According to ωB97M-V//ωB97X-D3(BJ), the gas-phase dissociative ionization e⁻ + Zr(allyl)Cl3 → ZrCl3⁺ + allyl + 2 e⁻ (remark: not checked against measurements) has a reaction threshold energy from thermochemistry at 0 K of 10.62 eV.

At the PBE0-D3(BJ)//ωB97X-D3(BJ) level, the gas-phase dissociative ionization e⁻ + BMe2(OMe) → BMe(OMe) + CH3⁺ + 2 e⁻ (remark: not checked against measurements) shows a reaction threshold energy from thermochemistry at 0 K of 14.23 eV.

At the r²SCAN-D4//ωB97X-D3(BJ) level, the gas-phase ion-pair formation e⁻ + RhCp(CO)(OH2) → RhCp(CO)⁻ + H2O⁺ + e⁻ (remark: not checked against measurements) shows a reaction threshold energy from thermochemistry at 0 K of 11.54 eV.

At the ωB97M-V//ωB97X-D3(BJ) level, the gas-phase dissociative electron attachment e⁻ + Ta(vinyl)F4 → Ta(vinyl)F3⁻ + F (remark: not checked against measurements) shows a reaction threshold energy from thermochemistry at 0 K of 4.78 eV.

According to r²SCAN-D4//ωB97X-D3(BJ), the gas-phase dissociative ionization e⁻ + AlH2(SMe) → AlH(SMe) + H⁺ + 2 e⁻ (remark: not checked against measurements) has a reaction threshold energy from thermochemistry at 0 K of 16.99 eV.

According to B2GP-PLYP-D3(BJ)//ωB97X-D3(BJ), the formation of the TaFCl₂⁺/Cl⁻ ion pair in electron collisions with free TaFCl₃ molecules (remark: not checked against measurements) has a reaction threshold energy from thermochemistry at 0 K of 8.49 eV.

According to PBE0-D3(BJ)//ωB97X-D3(BJ), the gas-phase dissociative electron attachment e⁻ + Mo(CO)3(PMe3) → Mo(CO)3⁻ + PMe3 (remark: not checked against measurements) has a reaction threshold energy from thermochemistry at 0 K of 0.58 eV.

At the ωB97M-V//ωB97X-D3(BJ) level, the gas-phase dissociative ionization e⁻ + BF(NH2) → B(NH2) + F⁺ + 2 e⁻ (remark: not checked against measurements) shows a reaction threshold energy from thermochemistry at 0 K of 22.88 eV.

At the CCSD(T)//ωB97X-D3(BJ) level, the Ta(OH)⁻ + F dissociation channel of electron attachment to an isolated TaF(OH) molecule (remark: not checked against measurements; a ground state's spin is unsure) shows a reaction threshold energy from thermochemistry at 0 K of 6.12 eV.

According to B2GP-PLYP-D3(BJ)//ωB97X-D3(BJ), the gas-phase electron-impact dissociative ionization e + W(CF₃)F₅ → WF₅⁺ + CF₃ + 2e (remark: not checked against measurements) has a reaction threshold energy from thermochemistry at 0 K of 10.74 eV.

At the ωB97M-V//ωB97X-D3(BJ) level, the SCl⁻ + F dissociation channel of electron attachment to an isolated SFCl molecule (remark: not checked against measurements) shows a reaction threshold energy from thermochemistry at 0 K of 1.11 eV.

According to B2GP-PLYP-D3(BJ)//ωB97X-D3(BJ), e⁻ + B₂(OH)₄ → [B(OH)₂]⁻ + B(OH)₂ (DEA, gas phase) (parent molecule: tetrahydroxydiboron) (remark: not checked against measurements) has a reaction threshold energy from thermochemistry at 0 K of 3.90 eV.